Relaxed structures from a DFT study of MgCp2 adsorbed on α-cristobalite SiO2(101) with 2.4 OSiMe3 and 2.4 OH per nm²

They can include metastable forms and reference structures, such as a clean host or a free molecule. Learned potentials proposed many of the starting structures, and made any amorphous part.

A slab (C22H58MgO64Si36), relaxed in r2SCAN+rVV10 with the first 40 atoms held:
181
Lattice="12.8567 0 0 -2.0524 12.6918 0 0 0 33" pbc="T T F"
H 7.08 2.814 5
H 3.353 5.987 5
H -0.375 9.16 5
H 8.755 12.333 5
H 1.73 0.184 5.474
H 10.859 3.357 5.474
H 7.132 6.53 5.474
H 3.405 9.703 5.474
O 5.86 1.102 6.332
O 2.133 4.275 6.332
O 11.262 7.448 6.332
O 7.535 10.621 6.332
Si 6.589 2.542 6.355
Si 2.862 5.715 6.355
Si -0.866 8.888 6.355
Si 8.264 12.061 6.355
Si 2.254 0.294 6.843
O 9.267 0.518 6.773
Si 11.383 3.467 6.843
O 5.539 3.691 6.773
Si 7.656 6.64 6.843
O 1.812 6.864 6.773
Si 3.929 9.813 6.843
O 10.941 10.037 6.773
O 0 2.816 6.898
O 9.129 5.989 6.898
O 5.402 9.162 6.898
O 1.675 12.335 6.898
Si 5.232 0.017 7.345
O 2.383 1.84 7.29
Si 1.505 3.19 7.345
O 11.512 5.013 7.29
Si 10.634 6.363 7.345
O 7.785 8.186 7.29
Si 6.907 9.536 7.345
O 4.058 11.358 7.29
O 7.806 2.577 7.414
O 4.078 5.75 7.414
O 0.351 8.923 7.414
O 9.48 12.096 7.414
Si 9.104 1.723 7.834
Si 5.376 4.891 7.848
Si 1.649 8.069 7.84
O 10.411 2.671 7.866
O 6.681 5.845 7.866
O 2.957 9.016 7.865
Si 10.778 11.235 7.854
O -0.774 12.19 7.865
O 5.274 0.632 8.837
O 1.531 3.802 8.849
O 10.673 7.003 8.826
O 6.933 10.145 8.851
O 8.882 1.126 9.309
O 5.18 4.298 9.336
O 1.432 7.486 9.325
O 10.587 10.642 9.345
O 9.605 5.064 10.21
Si 4.843 0.184 10.326
O 0.506 1.874 10.287
Si 10.245 6.547 10.311
O 5.875 8.223 10.274
Si 6.511 9.707 10.348
O 2.135 11.399 10.254
Si 1.13 3.362 10.353
O 11.103 0.588 10.643
Si 9.605 1.167 10.747
O 7.372 3.768 10.735
O 3.631 6.934 10.683
Si 5.86 4.324 10.803
Si 2.132 7.519 10.777
O -0.106 10.104 10.786
Si -1.618 10.668 10.829
O 3.735 1.209 10.895
O 9.134 7.561 10.895
O 0.017 4.363 10.969
O 5.404 10.719 10.955
O 6.124 0.24 11.304
Si 12.558 0.885 11.288
O 9.684 2.675 11.334
O 2.415 3.424 11.329
Si 8.872 4.069 11.259
O 11.533 6.591 11.276
Si 5.1 7.225 11.287
O 7.776 9.751 11.347
Si 1.391 10.419 11.313
O 5.908 5.831 11.399
O 2.199 9.019 11.388
O -1.559 12.178 11.414
O 8.741 0.238 11.729
O 4.999 3.38 11.784
Si -0.092 5.718 11.85
O 1.274 6.577 11.756
O 10.353 9.737 11.804
Si 5.326 12.07 11.847
Si 3.64 2.507 11.856
Si 9.007 8.845 11.876
O 12.46 1.504 12.784
O 8.915 4.684 12.758
O 5.043 7.828 12.794
O 1.425 11.05 12.808
H 12.093 2.387 12.89
H 8.444 5.505 12.93
H 4.664 8.704 12.918
H 1.078 11.939 12.937
O 3.399 1.994 13.359
O -0.328 5.37 13.401
O 8.752 8.322 13.367
H -0.031 8.465 13.447
O 5.153 11.725 13.407
H 7.663 2.183 13.591
H 11.139 8.155 13.859
H 5.998 1.754 13.982
H 9.927 0.565 14.222
H 3.893 4.955 14.217
C -0.697 8.097 14.233
H 6.446 9.881 14.205
H 6.78 6.095 14.322
C 7.024 1.728 14.352
H 0.949 3.6 14.428
H 2.226 6.771 14.427
H 5.268 3.973 14.717
Si -0.187 6.378 14.728
Si 5.528 12.681 14.727
Si 3.203 2.652 14.879
C 4.226 4.21 14.943
Si 8.08 8.128 14.87
C 9.42 0.026 15.026
H 0.86 1.966 15.084
H 8.328 5.625 15.065
C 7.525 6.363 15.078
H -0.608 8.79 15.073
C 6.605 9.242 15.073
H 7.819 11.729 15.098
H 7.084 2.362 15.241
C 1.388 2.92 15.158
H 5.693 8.663 15.228
C 1.588 6.487 15.268
H 1.976 5.563 15.693
H 10.557 5.557 15.716
H 4.199 4.674 15.932
H 6.748 9.89 15.938
H 3.528 11.859 15.893
H 3.374 0.433 15.967
H 9.632 0.556 15.959
C 11.601 5.596 16.035
H 7.022 6.279 16.047
H 1.68 7.269 16.026
H 9.717 9.603 15.998
H 4.888 1.332 16.14
C 3.803 1.424 16.136
H 1.209 3.327 16.157
H 11.929 4.569 16.208
H 10.198 7.916 16.179
C 9.343 8.589 16.157
C 4.584 11.945 16.151
H 1.463 10.157 16.254
H 4.941 10.946 16.401
H 4.287 7.235 16.484
H 11.644 6.125 16.989
H 4.663 12.567 17.047
H 3.493 1.741 17.135
H 8.871 8.56 17.143
C 1.313 10.045 17.319
H -0.1 8.32 17.451
C 4.259 7.33 17.56
C 0.492 9.074 17.95
H 5.656 9.022 17.966
H 2.843 5.711 18.156
H 2.549 11.691 18.177
C 4.976 8.272 18.342
C 1.887 10.853 18.335
C 3.495 6.523 18.443
Mg 2.699 8.7 18.614
C 0.562 9.279 19.35
C 1.423 10.379 19.588
C 4.655 8.047 19.705
C 3.742 6.965 19.767
H 0.041 8.704 20.102
H 5.049 8.595 20.548
H 1.673 10.793 20.555
H 3.318 6.543 20.666

A slab (C22H58MgO64Si36), relaxed in r2SCAN+rVV10 with the first 40 atoms held:
181
Lattice="12.8567 0 0 -2.0524 12.6918 0 0 0 33" pbc="T T F"
H 7.08 2.814 5
H 3.353 5.987 5
H -0.375 9.16 5
H 8.755 12.333 5
H 1.73 0.184 5.474
H 10.859 3.357 5.474
H 7.132 6.53 5.474
H 3.405 9.703 5.474
O 5.86 1.102 6.332
O 2.133 4.275 6.332
O 11.262 7.448 6.332
O 7.535 10.621 6.332
Si 6.589 2.542 6.355
Si 2.862 5.715 6.355
Si -0.866 8.888 6.355
Si 8.264 12.061 6.355
Si 2.254 0.294 6.843
O 9.267 0.518 6.773
Si 11.383 3.467 6.843
O 5.539 3.691 6.773
Si 7.656 6.64 6.843
O 1.812 6.864 6.773
Si 3.929 9.813 6.843
O 10.941 10.037 6.773
O 0 2.816 6.898
O 9.129 5.989 6.898
O 5.402 9.162 6.898
O 1.675 12.335 6.898
Si 5.232 0.017 7.345
O 2.383 1.84 7.29
Si 1.505 3.19 7.345
O 11.512 5.013 7.29
Si 10.634 6.363 7.345
O 7.785 8.186 7.29
Si 6.907 9.536 7.345
O 4.058 11.358 7.29
O 7.806 2.577 7.414
O 4.078 5.75 7.414
O 0.351 8.923 7.414
O 9.48 12.096 7.414
Si 9.104 1.722 7.834
Si 5.377 4.892 7.846
Si 1.649 8.069 7.84
O 10.411 2.671 7.866
O 6.681 5.845 7.866
O 2.957 9.016 7.865
Si 10.778 11.234 7.855
O -0.774 12.19 7.865
O 5.279 0.632 8.837
O 10.677 7.005 8.826
O 6.932 10.154 8.845
O 1.521 3.798 8.852
O 8.884 1.123 9.309
O 5.183 4.295 9.332
O 1.433 7.488 9.325
O 10.588 10.64 9.345
O 9.607 5.072 10.21
O 2.112 11.412 10.248
Si 4.836 0.19 10.323
O 0.488 1.89 10.315
Si 10.247 6.555 10.314
O 5.869 8.233 10.261
Si 6.502 9.718 10.34
Si 1.122 3.374 10.362
O 11.096 0.576 10.658
O 7.378 3.769 10.732
O 3.632 6.937 10.681
Si 9.601 1.166 10.751
Si 5.868 4.328 10.796
Si 2.136 7.529 10.776
O -0.114 10.092 10.795
Si -1.623 10.667 10.831
O 3.73 1.224 10.88
O 9.134 7.571 10.892
O 5.396 10.732 10.943
O 0.021 4.384 10.985
O 6.106 0.239 11.315
Si 12.55 0.881 11.302
O 9.692 2.677 11.326
O 2.416 3.438 11.327
Si 8.879 4.07 11.255
O 11.529 6.601 11.287
Si 5.104 7.23 11.277
O 7.768 9.764 11.337
Si 1.385 10.424 11.31
O 5.919 5.839 11.383
O 2.208 9.033 11.377
O -1.552 12.179 11.408
O 8.723 0.252 11.736
Si 3.643 2.519 11.844
O 5.004 3.389 11.778
O 1.275 6.601 11.762
O 10.338 9.749 11.811
Si -0.088 5.74 11.865
Si 8.992 8.855 11.871
Si 5.315 12.073 11.85
O 12.446 1.473 12.809
O 8.923 4.681 12.756
O 5.058 7.83 12.784
O 1.418 11.058 12.805
H 12.073 2.351 12.93
H 8.459 5.506 12.926
H 4.659 8.694 12.92
H 1.087 11.954 12.927
O 3.407 2.004 13.349
O -0.309 5.408 13.422
O 8.71 8.334 13.358
H -0.045 8.481 13.419
O 5.143 11.709 13.406
H 7.709 2.159 13.63
H 11.125 8.157 13.815
H 6.022 1.763 13.96
H 3.886 5 14.118
C -0.717 8.125 14.206
H 9.92 0.417 14.269
H 0.976 3.663 14.315
H 6.814 6.052 14.309
H 6.371 9.868 14.307
C 7.035 1.711 14.365
H 2.227 6.883 14.535
H 5.266 4.038 14.65
Si -0.191 6.424 14.748
Si 5.49 12.649 14.747
Si 3.202 2.718 14.842
C 4.221 4.277 14.865
Si 8.052 8.115 14.863
H 0.846 2.059 15.035
H 8.375 5.615 15.042
H -0.65 8.844 15.025
C 1.386 3.007 15.084
C 7.554 6.332 15.064
C 6.538 9.163 15.121
C 7.322 12.642 15.093
H 5.647 8.539 15.206
H 7.73 11.641 15.239
H 7.078 2.337 15.261
C 1.564 6.567 15.345
H 10.542 5.584 15.702
H 4.184 4.772 15.839
H 1.957 5.644 15.766
H 3.446 11.831 15.843
H 9.698 9.616 15.941
H 9.588 0.526 15.998
H 3.3 0.551 16.029
C 11.579 5.639 16.038
H 7.055 6.226 16.032
H 6.638 9.736 16.044
H 12.405 0.026 16.118
H 4.87 1.361 16.085
C 3.794 1.521 16.134
H 1.184 3.463 16.055
H 1.606 7.336 16.123
H 10.197 7.934 16.109
C 9.337 8.6 16.121
H 0.91 10.383 16.145
C 4.493 11.921 16.137
H 11.915 4.615 16.222
H 4.841 10.923 16.403
H 11.604 6.171 16.991
H 4.542 12.544 17.034
H 3.56 1.9 17.133
H 8.903 8.57 17.124
C 12.478 0.048 17.197
C 0.76 10.276 17.211
H -0.72 8.608 17.352
H 1.098 1.675 17.573
C -0.091 9.334 17.846
H 8.98 11.161 17.825
C 0.433 0.922 17.966
H 2.122 11.822 18.064
C 9.698 11.919 18.098
C 1.403 11.033 18.225
Mg -0.889 11.45 18.362
C 0.028 9.508 19.248
C 0.209 0.64 19.337
C 10.062 12.285 19.419
C 0.951 10.559 19.481
H -0.487 8.934 20.005
H 0.674 1.143 20.172
H 9.673 11.849 20.327
H 1.263 10.926 20.448
